When the bond scission of adsorbed SiH₃ that gives SiH₂* and H* on molybdenum (111) is calculated with optB88-vdW//rev-vdW-DF2 (remark: the same calculation in rev-vdW-DF2 missed its lab check), the activation barrier relative to the adsorbed reactant is 0.29 eV.
When the reaction CH2CHCH2O* → CH2CHCHO* + H* on Ru(0001) is calculated with RPBE//rev-vdW-DF2, the activation barrier relative to the adsorbed reactant is 0.48 eV.
When N₂_ad → 2 N_ad on Rh(211) is calculated with rev-vdW-DF2 (remark: this method missed its lab check), the activation barrier relative to the adsorbed reactant is 1.17 eV and the transition-state energy relative to the gas-phase reactant is 0.34 eV.